According to GGA-PBEsol, orthorhombic CGe7 (Pmm2, #25) has an E_form of 0.26 eV atom⁻¹.